Computed values

Calculations on an O atom (neighbours Zn at 1.88 Å (which has 2 O), Zn at 1.89 Å (4 O), In at 2.14 Å (5 O); 3.3 Å from the defect) at an O vacancy (charge 0; the missing O was bonded to 2 In, 1 Ga and 1 Zn; nearest metals Zn at 1.5 Å, Ga at 1.6 Å, In at 2.3 Å, In at 2.6 Å and Zn at 3.8 Å) in amorphous InGaZnO4 of low density (5.53 g/cm³) (1 eV broadening, energy scale calibrated to ZnO's measured peak) with LAK with a full core hole on r²SCAN geometries (remark: such values missed their lab check; a learned potential made the glass) yield an O K-edge onset energy (σ = 0.25 Mb) of 531.24 eV, a centroid energy of the O K-edge absorption spectrum between 528 and 548 eV of 538.57 eV, a X-ray absorption peak energy Ep (O K edge, 1st of 2 peaks) of 532.9 eV and a position of the 2nd of 2 oxygen K-edge absorption peaks of 544.5 eV.